Computed values

Within DFT (PBEsol), the CdSnGe$_2$O$_6$ (001) surface (No. 15) (7.9 Å thick layer) is found to have a surface energy γ of 0.8 J m-2.
A (10$\bar{1}$0) thin film of LuAgSn (thickness: approx. 8 Å) was studied in HSE06 hybrid DFT, where its calculated E$_g$ equals 0.0 eV.